[PBE+D3(BJ)-ATM+SOC] HfZrMoN₃ in P3m1: volume per atom = 11.3 Å^3/atom
[LDA] ordered GaP₀.₅As₀.₅ in P3m1, +0.8% uniaxial strain parallel to [0001]: volume per atom = 20.9 Å^3/atom